DFT results

Compound & Space group & System & Functional & Remark & Result \\
\hline
Ti3VO8 & C2/m & +3.6% shear strain between [010] and [100] & SevenNet-l3i5 (machine-learned potential) & - & total energy per atom referenced to zero strain 3.773 meV atom⁻¹; τ 3.170 GPa \\
Pt$_4$SSe$_4$Te$_3$ & #156 & -0.75% equibiaxial strain in (0001) & PBE+D3(BJ) & - & total energy per atom referenced to zero strain 1.322 meV atom⁻¹; direction-averaged in-plane stress σ$_{ip}$ (positive for tension) -1.388 GPa \\
SnGe3O8 & C2/m & +1% biaxial strain in the (001) plane, other dimensions held & PBE & - & total energy per atom referenced to zero strain 2.765 meV atom⁻¹; direction-averaged in-plane stress σ$_{ip}$ (positive for tension) 4.668 GPa \\
In3Al3As2Sb4 & Cm & +1.5% uniaxial strain along [001] & SevenNet-0 (machine-learned potential) & - & total energy per atom referenced to zero strain 0.948 meV atom⁻¹; tension-positive uniaxial stress 0.652 GPa \\
Pb3Zr2TiO9 & Cm & +2.25% uniaxial strain along [001], other dimensions held & CHGNet 0.3.0+D3(BJ) (machine-learned potential) & - & total energy per atom referenced to zero strain 3.924 meV atom⁻¹; tension-positive uniaxial stress 3.843 GPa \\
Mn$_3$FePd$_3$Ni & #44 & uniaxial [100] strain of -1.5% & PET-OMat-S (machine-learned potential) & not the ground state & total energy per atom referenced to zero strain 0.975 meV atom⁻¹; tension-positive uniaxial stress -1.420 GPa \\
HfZr & #187 & -3% equibiaxial strain in (0001) & PET-OMat-S (machine-learned potential) & - & total energy per atom referenced to zero strain 23.88 meV atom⁻¹; direction-averaged in-plane stress σ$_{ip}$ (positive for tension) -5.591 GPa \\
GdCo$_4$B$_4$ & #137 & uniaxial [110] strain of +2.4% & MACE-MPA-0 (machine-learned potential) & - & total energy per atom referenced to zero strain 5.872 meV atom⁻¹; tension-positive uniaxial stress 8.075 GPa \\
Sc$_2$AlN$_3$ & #12 & uniaxial [100] strain of -4.5% & PET-MAD-S 1.6+D3(BJ) (machine-learned potential) & - & total energy per atom referenced to zero strain 31.54 meV atom⁻¹; tension-positive uniaxial stress -22.16 GPa \\
Ti$_2$Sn$_2$S$_7$Se & #156 & uniaxial [1$\bar{1}$00] strain of -1.2% & LDA & - & total energy per atom referenced to zero strain 1.312 meV atom⁻¹; tension-positive uniaxial stress -1.721 GPa \\
wurtzite mercuric sulfide & - & uniaxial [11$\bar{2}$0] strain of -1.2% & BLYP & - & total energy per atom referenced to zero strain 0.484 meV atom⁻¹; tension-positive uniaxial stress -0.439 GPa \\
cotunnite-type CaH2 & Pnma & -0.8% biaxial strain in the (010) plane & PBE+D3(BJ) & - & total energy per atom referenced to zero strain 0.482 meV atom⁻¹; direction-averaged in-plane stress σ$_{ip}$ (positive for tension) -0.857 GPa \\
WMo$_2$Si$_6$ & #21 & +1.5% equibiaxial strain in (010) & PBEsol & - & total energy per atom referenced to zero strain 9.308 meV atom⁻¹; direction-averaged in-plane stress σ$_{ip}$ (positive for tension) 7.434 GPa \\
Sr$_3$NbTi$_2$O$_9$ & #123 & (001) plane strained biaxially by -4.5%, remaining dimensions unchanged & PBE & - & total energy per atom referenced to zero strain 78.52 meV atom⁻¹; direction-averaged in-plane stress σ$_{ip}$ (positive for tension) -24.69 GPa \\
zinc-blende SnSi & - & -4.5% equibiaxial strain in (111) & GFN1-xTB (tight binding) & - & total energy per atom referenced to zero strain 37.47 meV atom⁻¹; direction-averaged in-plane stress σ$_{ip}$ (positive for tension) -4.911 GPa \\
HgZn$_3$S$_4$ & #156 & +1.5% equibiaxial strain in (0001) & PET-OMat-S (machine-learned potential) & - & total energy per atom referenced to zero strain 3.356 meV atom⁻¹; direction-averaged in-plane stress σ$_{ip}$ (positive for tension) 1.643 GPa \\
ZrO2 & P42/nmc & +2.4% uniaxial strain along [001], other dimensions held & MACE-MPA-0 (machine-learned potential) & - & total energy per atom referenced to zero strain 5.204 meV atom⁻¹; tension-positive uniaxial stress 5.545 GPa \\
HfTi$_2$NiSi$_4$ & #6 & -1% equibiaxial strain in (010) & PET-OMat-S (machine-learned potential) & - & total energy per atom referenced to zero strain 2.050 meV atom⁻¹; direction-averaged in-plane stress σ$_{ip}$ (positive for tension) -2.322 GPa \\
alpha-trimagnesium diantimonide & - & +1% equibiaxial strain in (11$\bar{2}$0) & PBEsol & - & total energy per atom referenced to zero strain 1.241 meV atom⁻¹; direction-averaged in-plane stress σ$_{ip}$ (positive for tension) 0.766 GPa \\
rutile hafnium dioxide & #136 & uniaxial [100] strain of -1% & CHGNet 0.3.0 (machine-learned potential) & - & total energy per atom referenced to zero strain 0.484 meV atom⁻¹; tension-positive uniaxial stress -1.196 GPa \\
InGa$_3$As$_2$Sb$_2$ & #6 & sheared by +1.12% between the [001] and [010] axes & SevenNet-0 (machine-learned potential) & - & total energy per atom referenced to zero strain 0.199 meV atom⁻¹; τ 0.201 GPa \\
Ta$_2$WMoSe$_8$ & #25 & +3.6% equibiaxial strain in (010) & r2SCAN+rVV10 & - & total energy per atom referenced to zero strain 33.50 meV atom⁻¹; direction-averaged in-plane stress σ$_{ip}$ (positive for tension) 6.829 GPa \\
Cs$_6$CdZnBr$_{10}$ & #121 & +3% equibiaxial strain in (001) & PET-OMAD-S (machine-learned potential) & - & total energy per atom referenced to zero strain 2.580 meV atom⁻¹; direction-averaged in-plane stress σ$_{ip}$ (positive for tension) 0.336 GPa \\
AsCl3 & P212121 & -2% uniaxial strain along [001] & rev-vdW-DF2 & - & total energy per atom referenced to zero strain 0.625 meV atom⁻¹; tension-positive uniaxial stress -0.350 GPa \\
wurtzite indium(III) antimonide & - & uniaxial [11$\bar{2}$0] strain of +1.2% & PBE & - & total energy per atom referenced to zero strain 0.723 meV atom⁻¹; tension-positive uniaxial stress 0.587 GPa \\
octalithium silicate & #185 & sheared by +3% between the [11$\bar{2}$0] and [1$\bar{1}$00] axes & rigid-ion Morse (force field) & - & total energy per atom referenced to zero strain 1.053 meV atom⁻¹; τ 1.210 GPa \\
K$_2$BrI & #123 & sheared by +6.75% between the [100] and [001] axes & CHGNet 0.3.0 (machine-learned potential) & - & total energy per atom referenced to zero strain 0.087 meV atom⁻¹; τ 0.013 GPa \\
Pt$_5$Rh$_3$ & #139 & +0.5% equibiaxial strain in (001) & PET-OMat-S (machine-learned potential) & - & total energy per atom referenced to zero strain 0.610 meV atom⁻¹; direction-averaged in-plane stress σ$_{ip}$ (positive for tension) 1.235 GPa \\
GeSiO4 & C2221 & +1% uniaxial strain along [001] & PET-OMat-S (machine-learned potential) & - & total energy per atom referenced to zero strain 0.177 meV atom⁻¹; tension-positive uniaxial stress 0.391 GPa \\
NiFe & #166 & +1% equibiaxial strain in (0001) & PET-OMat-S (machine-learned potential) & - & total energy per atom referenced to zero strain 2.322 meV atom⁻¹; direction-averaged in-plane stress σ$_{ip}$ (positive for tension) 3.243 GPa \\
CSi3 & P3m1 & +1% biaxial strain in the (0001) plane, other dimensions held & Tersoff (force field) & - & total energy per atom referenced to zero strain 2.059 meV atom⁻¹; direction-averaged in-plane stress σ$_{ip}$ (positive for tension) 2.250 GPa \\
AgCd$_2$CCl & #123 & sheared by +1.5% between the [100] and [001] axes & PBE & - & total energy per atom referenced to zero strain 0.228 meV atom⁻¹; τ 0.256 GPa \\